{"compound": "CrFSb2", "space_group": "I4/mmm, No. 139", "method": "r²SCAN", "F 2p PDOS per atom integrated over occupied states": 5.7, "fluorine 2p band centre (filled states only, Fermi level at zero) [eV]": -3.72}